(001) facet of monoclinic-phase HfO2, fluorinated to 7.6 bridging F per nm², Ge atom (bonded to 4 H) of intact adsorbed GeH4, coverage 0.95 × 10¹⁴ cm⁻² by HSE06 ΔSCF on r2SCAN+rVV10 geometries (remark: its lab check passed, but had no case like this; one of several forms of this termination; the surface is metastable, as it has a lower form; a 3p hole stands in for the 3d one) -> EB(Ge 3d5/2) (adsorbate-free surface E_vac = 0, calibrated to one experimental line) 36.65 eV
amorphous In-Ga-Zn oxide (In:Ga:Zn = 2:1:2), Zn atom (neighbours O at 1.87, 1.94 and 2.01 Å; H at 1.62 Å; nearest metal Zn at 2.70 Å; 1.62 Å from the defect) at an O vacancy holding two H (charge 0; as two H on metals; the missing O was bonded to 2 In and 1 Zn; nearest metals Zn at 2.0 Å, In at 2.1 Å, Zn at 2.9 Å, In at 3.1 Å and Zn at 3.4 Å) by LAK on r2SCAN geometries (remark: such values missed their lab check; a learned potential made the glass; includes a lasting rearrangement of the glass) -> ⁶⁷Zn quadrupolar coupling constant C_Q 12.2 MHz, EFG asymmetry parameter η 0.22
H interstitial near the interfaces of a HfO2/SiO2/Si(110) gate stack, 1.2 Å into the Si from interface 1, the upper (110) face of Si against SiO2, bonded to 1 O at charge +1, bonded to 1 Si at charge -1 by r2SCAN (remark: one site in one model; its depth differs with its charge; the same calculation in HSE06 missed its lab check) -> (+1/-1) charge transition level above the Si VBM 0.68 eV
Ta diffusion along the Σ9 (114)[1-10] symmetric tilt grain boundary in bcc Mo by RPBE (remark: the same calculation in r2SCAN missed its lab check) -> [22-1] diffusion activation energy, migration plus any defect formation 3.38 eV
Zn_4 cluster on α-cristobalite SiO2(101) (2.4 OSiMe3/nm², 2.4 OH/nm²), lowest-energy isomer identified, without surface reaction by r2SCAN+rVV10 (remark: this method missed its lab check) -> formation energy per metal atom (reference: bulk metal) 1.24 eV, mean adsorption energy per atom relative to free atoms (positive = exothermic) 0.45 eV, energy cost of dividing into two surface-bound clusters with 2 and 2 atoms 0.84 eV
polar Pca2₁ Hf0.5Zr0.5O2 with cation-site La and anion-site H fractions of 6.25% and 3.12% respectively, zero external stress, single Hf15Zr15La2O62H2 SQS cell, concerted ferroelectric switching via tetragonal geometry by r2SCAN+rVV10 (remark: not checked against measurements) -> ferroelectric switching barrier 65.7 meV per formula unit, reaction energy of polarization switching, E_final − E_initial, without dopant rearrangement 39.3 meV per formula unit, ferroelectric polarization Ps along c, half of the total reversal 2P_s 48.2 μC/cm²
a-Ga-Zn-O (cation ratio Ga:Zn = 1:2), 84 O atoms, pristine structure from quench run 4 by HSE06 on r2SCAN geometries (remark: such values missed their lab check; a learned potential made the glass) -> mean absolute C_Q(¹⁷O) (all sites) 3.74 MHz, mean absolute ¹⁷O quadrupolar coupling constant C_Q over the 39 sites coordinated by 3 metal atoms 4.93 MHz, mean absolute ¹⁷O quadrupolar coupling constant C_Q over the 45 sites coordinated by 4 metal atoms 2.71 MHz
SiH(CH3)3 adsorbed on Ir(111) precovered with 7.8 Cl per nm², 1.03 nm² cell by rev-vdW-DF2 (remark: this method missed its lab check on clean surfaces; the search may have missed a lower arrangement of the layer) -> adsorption energy E_ads (negative = bound) -0.31 eV
InGaZnO4 (P2/m), Hf on In's site next to Li on Zn's site, Ga and Zn ordered in rows, charge +1, spin 1/2, on the In site with 6 O at a mean 2.19 Å, about C1 symmetry, nucleus: O with 2 Ga at 1.91 to 2.11 Å and 2 Zn at 1.98 to 2.02 Å, 2.67 Å from the atom with the most spin by HSE06 -> oxygen-17 hyperfine interaction tensor eigenvalue closest to zero 1.64 MHz, intermediate-magnitude principal value of the ¹⁷O hyperfine tensor 1.74 MHz, oxygen-17 hyperfine interaction tensor eigenvalue farthest from zero -23.8 MHz, core-polarization contribution to the ¹⁷O isotropic hyperfine coupling constant 6.95 MHz
a-In–Ga–Zn–O with cation ratio In:Ga:Zn = 5:1:6, Zn atom (bonded to 4 O; 3.98 Å from the defect) at interstitial H (charge -1; as a hydroxyl; nearest metals Zn at 2.4 Å, Zn at 2.4 Å, Zn at 2.4 Å, Ga at 2.6 Å and In at 2.7 Å) by r2SCAN (remark: not checked against measurements; a learned potential made the glass; it may ionize in a larger cell; metals trap two of the electrons, and in HSE06 such forms are almost never as stable as charge +1; includes a lasting rearrangement of the glass; without the cell's charged background, about 0.2 eV higher per unit of positive charge; with the core hole its sign may differ) -> initial-state Zn 1s core-level shift (CLS) from the mean Zn binding energy in the defect-free film 0.10 eV, defect-induced initial-state shift in the Zn 1s binding energy of the same atom -0.04 eV
fluorinated MgO(111), with 13.1 F per nm², reaction Mg* + F* + Al(CH3)3(g) → Mg(CH3)* + AlF(CH3)2(g) at a top Mg atom (originally bonded to 3 O and 3 F), cell area 1.22 nm² by HSE06-D3(BJ)//r2SCAN+rVV10 (remark: not checked against measurements) -> energy of reaction for ligand uptake 0.91 eV
Ta2N (P-31m), Be migration by the interstitial mechanism by r2SCAN (remark: not checked against measurements) -> in-plane migration barrier, (001) plane 2.36 eV, upper limit on the migration energy for diffusion in all three dimensions 3.39 eV, dissolution energy of Be at the rate-limiting saddle point (reference: bulk beryllium) 4.62 eV
hexagonal La2O3 (No. 164), zirconium–silicon defect pair (Zr(La)–Si(La)), charge +2, C1 but nearly Cs symmetry, local vibrational mode: the 4th highest of 4 found about its light atoms by r2SCAN -> fractional contribution to the kinetic energy of the mode from one oxygen atom located 1.67 Å from the defect silicon 0.40, fraction of the mode's kinetic energy localized on the defect's Si atom 0.23, fractional contribution to the kinetic energy of the mode from one oxygen atom located 1.66 Å from the defect silicon 0.22, fractional contribution to the kinetic energy of the mode from one oxygen atom located 1.64 Å from the defect silicon 0.11, vibration angle of the defect's Si atom with respect to the c-axis 36 degrees
rutile TiO2, molybdenum atom occupying a titanium lattice site, charge 0, spin 1, about C2h symmetry, nucleus: Ti with 6 O at 1.93 to 2.00 Å, 3.59 Å from the atom with the most spin, mean of 2 alike by PBEsol on HSE06 geometries -> local spin population from Voronoi analysis 0.027 electrons
Si0.5Ge0.5(100)-(2×1), with one Cl on each dimer atom, etch step (*Si)2SiCl2 + HCl(g) → (*Si)SiCl3 + *SiH (HCl breaking the Si-Si back bond; once the site has reacted with 1 Cl2), at the Si that starts bonded to Cl at 2.04, Cl at 2.06, Si at 2.33 and Si at 2.33 Å, whose 2.33 Å bond breaks, 1.22 nm² cell by HSE06-D3(BJ)//r2SCAN+rVV10 with a ωB97M-V cluster correction (remark: r2SCAN+rVV10 missed its lab check on barriers; includes the strain of a crowded layer; one random arrangement of the alloy) -> reaction barrier measured from the adsorbed initial state 2.12 eV, transition-state energy relative to the separated reactants 1.94 eV, Ea (reverse) 2.82 eV, overall activation barrier ΔE‡ (largest uphill difference between any state and a subsequent one) 2.12 eV
zinc blende ZnS (No. 216), vanadium atom occupying a zinc lattice site, M_tot = 2 μ_B at q = +1, M_tot = 3 μ_B at q = 0 by HISS (remark: such values missed their lab check) -> photoluminescence linewidth at 0 K for recombination of a conduction-band electron with the defect in charge state +1 0.30 eV, PL FWHM (0 K, hole capture, initial charge 0) 0.30 eV
tetragonal GeO2, osmium atom occupying a germanium lattice site, charge +1, spin 3/2, about D2h symmetry, nucleus: Ge with 6 O at 1.84 to 1.91 Å, 2.94 Å from the atom with the most spin, mean of 2 alike by PBEsol on HSE06 geometries (remark: the ground state is unsure; not a gapped ground state in this method; the isotropic part lacks core polarization) -> ⁷³Ge isotropic HF parameter a -13.5 MHz, ⁷³Ge axial hyperfine parameter b (defined by A∥ = a + 2b) -0.44 MHz
gas-phase ligand exchange CuCl + Si(CH3)3(N(CH3)2) → Cu(N(CH3)2) + SiCl(CH3)3 by collision-limit rate theory on ωB97M-V//ωB97X-D3(BJ) (remark: not checked against measurements; no saddle was found, and the real rate may be far lower; the pair may be trapped as a complex) -> log10 of an upper limit on the rate constant (cm³ molecule⁻¹ s⁻¹) at 100 °C in the high-pressure limit -22.5, log10 of an upper limit on the rate constant (cm³ molecule⁻¹ s⁻¹) at 200 °C in the high-pressure limit -19.5, log10 of an upper limit on the rate constant (cm³ molecule⁻¹ s⁻¹) at 300 °C in the high-pressure limit -17.6, log10 of an upper limit on the rate constant (cm³ molecule⁻¹ s⁻¹) at 400 °C in the high-pressure limit -16.2
4H-SiC (P63mc), Mg on C's site, 4H polytype, quasi-cubic (k) C site, charge +4, Mg relaxed off the site, like an interstitial beside a vacancy by PBEsol (partly with r2SCAN force constants) + T-matrix (remark: not checked against measurements; the defect's scattering is probably a little low; a charged defect's resonance can depend on the cell's size; from a small supercell, whose images affect the defect strongly; rough, as an atom is too loosely held to be harmonic) -> frequency of the lowest phonon-scattering resonance, sharp or broad, determined from scattering phase shifts 0.38 THz
the aqueous cleavage of the B-O bond of BF2-OSi(OH)3 (a cluster model of borosilicate glass) by H2F3⁻, 3 further explicit waters, etchant at 1 mol/L, associative path by ωB97M-V/SMD//B3LYP-D4 (remark: this method missed its lab check; in ωB97M-V/SMD it lies below a neighboring minimum, so is no barrier from that side) -> ΔG‡(TS2, H transfer) measured from the separated reactants at 25 °C -22.1 kJ/mol
gaseous GaO, name: gallium monoxide by binary-encounter-Bethe (BEB) theory on G0W0 levels//ωB97X-D3(BJ) (remark: not checked against measurements) -> electron energy E_max at peak ionization cross section 84 eV
IrAl (No. 221), bound I–vacancy pair, with the vacancy on the Al site,, I coordinated by 8 Ir and 6 Al by r2SCAN (remark: not checked against measurements; the real crystal is probably full of vacancies, unlike this ideal one; the small cell strains the interstitial, raising its energy) -> binding energy of interstitial iodine to the vacancy excluding ZPE (positive for attraction) 7.08 eV, vacancy trapping energy of interstitial iodine with zero-point correction (positive when trapping is favorable) 7.09 eV
C atom in an interstitial position near the boundary between nitrided SiO2 and 4H-SiC polar faces, 5.6 Å into the amorphous SiO2 from interface 1, the Si face, (0001), of 4H-SiC against nitrided SiO2, bonded to 1 O + 1 Si at charge +2, bonded to 1 O + 2 Si at charge -1 by HSE06 (remark: one site in one model; this method missed its lab check) -> A_iso(17O) of the atom with the highest spin population, q = +1 -31.5 MHz
isolated Co adatom at the A step of stepped Pd(111) (square microfacet) by PBEsol (remark: the same calculation in r2SCAN+rVV10 missed its lab check on barriers; the adatom is metastable, as it's lower once it enters or rearranges the surface) -> Ea for hopping on the upper terrace 0.140 eV, diffusion barrier for hopping along the lower step edge 0.659 eV, step-descent barrier by hopping, from the upper step edge 0.637 eV, Ehrlich–Schwoebel barrier for hopping (step-descent saddle energy minus terrace saddle energy) 0.554 eV, step-down diffusion barrier via atomic exchange, relative to the upper-edge site 0.156 eV, additional step-edge barrier for exchange descent, taken as descent saddle energy minus terrace saddle energy 0.072 eV